Simulation summary

1. Q³ α-cristobalite SiO2(101) surface (4.9 SiOH nm⁻²), band of the Si-O stretch of O bonded to Ru and Si (mixed with the bend of OH bonded to Ru and Si; one mode per cell) at the reacting site after the step O-Ru(EtCp)* + N2H4 → O-Ru(NHNH2)* + EtCpH (earlier: Ru(EtCp)(dmpd) binds at O-H and loses dmpd as Hdmpd; dmpd = 2,4-dimethylpentadienyl), in-plane cell area of 1.6 nm²: r2SCAN+rVV10 (remark: not checked against measurements; the product may have lower forms) per-cell infrared absorption intensity for light polarized normal to the surface 84 km/mol
2. gaseous Cu(OH)(dmap), name: (1-dimethylamino-2-propoxo)(hydroxo)copper: binary-encounter-Bethe (BEB) theory on G0W0 levels//ωB97X-D3(BJ) (remark: not checked against measurements) electron-impact TICS at 70 eV 22.0 Å², electron-impact TICS at 100 eV 22.5 Å², electron-impact TICS at 200 eV 19.4 Å², electron-impact TICS at 500 eV 12.3 Å², electron-impact TICS at 1000 eV 7.73 Å²
3. hydroxylated α-Al2O3(0001), with 15.3 bridging OH per nm², C atom (in a molecule with no bond to the surface; bonded to O and Co; one of 6 alike) of intact adsorbed dicobalt hexacarbonyl tert-butylacetylene, coverage 0.73 per nm²: r2SCAN ΔSCF on r2SCAN+rVV10 geometries (remark: its lab check passed, but had no case like this; less sure, as electrons probably drifted into a level that the hole pulls down) E_B(C 1s) (adsorbate-free surface E_vac = 0, calibrated to one experimental line) 292.30 eV
4. Nb2N [P-31m, no. 162], antimony substituting for niobium (Sb_Nb), element-rich limits at μ_i = μ_i(pure element) or where a vacancy formation energy reaches zero, other compounds neglected: PBEsol on r2SCAN geometries (remark: not checked against measurements) solution energy of Sb under Nb-rich conditions, relative to bulk Sb 3.69 eV, solution energy of Sb under N-rich conditions, relative to bulk Sb 2.09 eV
5. vapor-phase conversion of Zn(C2H5)2 and NH2 into Zn(C2H4)(C2H5) and NH3 by an abstraction mechanism: ωB97X-D3(BJ) activation entropy at 298 K and 1 bar relative to the separated reactants on the doublet surface -149.9 J/(mol K), change in zero-point energy on going from the free reactants to the doublet transition state -1.4 kJ mol⁻¹
6. otherwise H-covered Ge(110), reaction CH3* + H* → CH4(g) (recombinative desorption) at two top atoms that face each other across a trough (Ge-CH3 and Ge-H), 1.36 nm² cell: r2SCAN+rVV10 transition-state interatomic distance of the C–H bond made in the reaction 1.36 angstrom, transition-state interatomic distance of the Ge–C bond broken in the reaction 2.44 angstrom, transition-state interatomic distance of the Ge–H bond broken in the reaction 1.85 angstrom, lower bound on the imaginary frequency of the transition state 959 cm⁻¹
7. WC [P-6m2, no. 187], rhodium at an interstitial site (Rh_i): PBEsol on r2SCAN geometries (remark: not checked against measurements) Rh defect formation energy (reference: elemental bulk Rh) 10.66 eV
8. a single Mg adatom on Pd(100): transition-state theory on r2SCAN+rVV10 with PBEsol's prefactor (remark: this method missed its lab check on barriers; the slab's magnetism may be an artefact) jump rate per path along the easiest diffusion direction at 25 °C 60 s⁻¹, jump rate per path along the easiest diffusion direction at 100 °C 9400 s⁻¹, jump rate per path along the easiest diffusion direction at 250 °C 3e+06 s⁻¹, jump rate per path along the easiest diffusion direction at 400 °C 7.4e+07 s⁻¹
9. Sb_i in amorphous Ta2N, optimized from starting points in the largest free-volume pockets, avg. over sites: PBEsol on r2SCAN geometries (remark: the same calculation in r2SCAN missed its lab check; a learned potential made the glass; other atoms move most in some hops; an estimate, as the glass settled further at some sites; some hops don't start from their lowest state; single hops understate the barrier to diffusion) E_sol at the saddle point of the easiest hop, referenced to bulk Sb 2.60 eV
10. amorphous In-Zn-O with In:Zn = 1:2, Zn atom (bonded to 4 O; 3.95 Å from the defect) at an O vacancy (charge +2; the missing O was bonded to 4 Zn; nearest metals Zn at 2.0 Å, Zn at 2.1 Å, Zn at 2.3 Å, Zn at 2.5 Å and Zn at 3.5 Å): r2SCAN (remark: such values missed their lab check; a learned potential made the glass; includes a lasting rearrangement of the glass) nuclear quadrupole coupling constant C_Q of ⁶⁷Zn 22.1 MHz, electric field gradient asymmetry parameter 0.79
11. adsorbate-free Mo(110), surface Mo atom (bonded to 10 Mo, and to F and C of the adsorbate; level with the adsorbate-free surface's top heavy atom; one of 2 alike) beside intact adsorbed CF2, coverage 0.89 × 10¹⁴ cm⁻²: r2SCAN+rVV10 (remark: at best metastable, as a reacted form is lower) smallest bonded Mo–Mo distance 2.67 angstrom, length of the longest molybdenum–molybdenum bond 3.15 angstrom, Mo(surface)-F(adsorbate) bond distance 2.39 angstrom, Mo(surface)-C(adsorbate) bond distance 2.41 angstrom
12. amorphous In-Ga-Zn-O (In:Ga:Zn = 3:2:1), O atom (neighbours Ga at 1.84 Å (which has 4 O), Ga at 2.00 Å (5 O), Zn at 2.05 Å (4 O), Zn at 2.18 Å (5 O)), quenched structure 7, no defects: HSE06 ΔSCF on r2SCAN geometries (remark: not checked against measurements; a learned potential made the glass) core-electron binding energy shift ΔCEBE of O 1s from the O mean in the defect-free film 0.06 eV